Computed values

Task: estimate the DFT (r2SCAN) result for Al on Y's site next to N on O's site in cubic Y2O3 in Ia-3 (charge +2, C1 symmetry, local vibrational mode: the 5th highest of 5) (remark: its lab check passed, but had no case like this; may lie within the host's longitudinal optical band).
Answer: change in harmonic vibrational frequency on ¹⁵N labelling of the ¹⁴N atom of the defect -2.4 1/cm and harmonic isotopic shift on replacing ¹⁶O with ¹⁸O at a site 1.81 Å from the defect's Al -14.7 1/cm

Task: estimate the DFT (r2SCAN) result for the aluminum-nitrogen pair (AlHf–NO) in ordered Hf0.5Zr0.5O2 in Pc (polar orthorhombic phase, Hf and Zr in alternate (001) planes, charge +3, at a 3-fold site of O, C1 symmetry, local vibrational mode: the 2nd highest of 2, an asymmetric O-N-O stretch) (remark: its lab check passed, but had no case like this).
Answer: change in harmonic vibrational frequency on ¹⁵N labelling of the ¹⁴N atom of the defect -18.9 1/cm

Q: What does DFT (r2SCAN) give for the nitrogen-nitrogen pair (NGe–NGe) in diamond-cubic germanium in Fd-3m (at the measured lattice, charge 0, D3d symmetry, local vibrational mode: the 2nd highest of 3, shared by the defect's N and N, 2-fold degenerate) (remark: a nearby empty level may soften the modes too much; the cell may be too small)?
A: The harmonic isotopic shift on replacing both ¹⁴N atoms of the defect with ¹⁵N is -17.5 1/cm.

Q: What does DFT (r2SCAN) give for the aluminum-hydrogen pair (Al_Si–H_i) in zircon (ZrSiO4) (charge 0, C1 symmetry, local vibrational mode: the highest of 4, mainly a stretch of O-H) (remark: rough, as the stretch pulls hard on its neighbours)?
A: The H→D isotope shift of the defect's harmonic vibrational frequency is -919.7 1/cm, the ν(H)/ν(D) (harmonic, H → D at the defect) is 1.374 and the harmonic isotopic shift on replacing ¹⁶O with ¹⁸O at a site 0.98 Å from the defect's H is -10.8 1/cm.

Task: estimate the DFT (r2SCAN) result for the silicon-vacancy pair (SiC–VC) in 4H-carborundum in P63mc (4H polytype, charge +1, C1 symmetry, local vibrational mode: the highest of 2, in a phonon gap) (remark: its lab check passed, but had no case like this).
Answer: isotopic shift Δν in the harmonic approximation (³⁰Si relative to ²⁸Si at the Si atom of the defect) -9.6 1/cm

Q: What does DFT (r2SCAN) give for the silicon-vacancy pair (SiZr–VO) in monoclinic zirconium(IV) oxide in P21/c (charge +2, at a 4-fold site of O and a 3-fold site of O, C1 symmetry, local vibrational mode: the highest of 2, mainly a stretch of O-Si) (remark: its lab check passed, but had no case like this; may lie within the host's longitudinal optical band)?
A: The isotopic shift Δν in the harmonic approximation (³⁰Si relative to ²⁸Si at the Si atom of the defect) is -5.5 1/cm and the harmonic isotopic shift on replacing ¹⁶O with ¹⁸O at a site 1.66 Å from the defect's Si is -32.3 1/cm.

Task: estimate the DFT (r2SCAN) result for the lithium-silicon pair (LiAl–SiAl) in wurtzite aluminium nitride in P63mc (charge -1, C1 symmetry, local vibrational mode: the only one, mainly a stretch of N-Si) (remark: may lie within the host's longitudinal optical band).
Answer: isotopic shift Δν in the harmonic approximation (³⁰Si relative to ²⁸Si at the Si atom of the defect) -5.9 1/cm and change in harmonic vibrational frequency upon ¹⁵N labeling of one ¹⁴N located 1.71 Å from the Si of the defect -17.9 1/cm

Task: estimate the DFT (r2SCAN) result for the aluminum-vacancy pair (AlZn–VZn) in zinc-blende ZnS in F-43m (charge -1, Cs symmetry, local vibrational mode: the highest of 5 found about its light atoms, mainly a stretch of S-Al) (remark: the defect has a further local mode, which wasn't calculated).
Answer: harmonic isotope shift for ³²S → ³⁴S at an S atom 2.21 Å from the defect's Al -4.8 1/cm

Task: estimate the DFT (r2SCAN) result for Si on Ga's site in CuAu-I ordered InGaAs2 in P-4m2 (In and Ga in alternate (001) planes (the real alloy is mostly random), charge +1, D2d symmetry, local vibrational mode: the highest of 2, 2-fold degenerate).
Answer: isotopic shift Δν in the harmonic approximation (³⁰Si relative to ²⁸Si at the Si atom of the defect) -9.9 1/cm

Q: What does DFT (r2SCAN) give for the silicon-nitrogen pair (Si_Ga–N_i) in hexagonal gallium mononitride (charge +1, Cs symmetry, local vibrational mode: the highest of 11, mainly a stretch of N-N)?
A: The change in harmonic vibrational frequency on ¹⁵N labelling of the ¹⁴N atom of the defect is -24.0 1/cm and the harmonic mode shift Δν on ¹⁵N labelling of one ¹⁴N site 1.35 Å away from the defect N is -17.8 1/cm.

Q: What does DFT (r2SCAN) give for B on Mg's site next to Li on Mg's site in MgO in Fm-3m (charge 0, Cs symmetry, local vibrational mode: the 2nd highest of 4) (remark: its lab check passed, but had no case like this)?
A: The change in harmonic wavenumber when the defect's boron-11 atom is replaced by boron-10 is 38.6 1/cm.

Q: What does DFT (r2SCAN) give for the carbon-hydrogen pair (C_O–H_i) in ferroelectric orthorhombic hafnium(IV) oxide (charge +1, at a 3-fold site of O, C1 symmetry, local vibrational mode: the 2nd highest of 4, a bend or wag of H across its bond to C)?
A: The H→D isotope shift of the defect's harmonic vibrational frequency is -318.9 1/cm, the ν(H)/ν(D) (harmonic, H → D at the defect) is 1.346, the Δω_harm (¹²C→¹³C at defect C) is -2.4 1/cm and the harmonic isotopic shift on replacing ¹⁶O with ¹⁸O at a site 1.57 Å from the defect's C is -2.8 1/cm.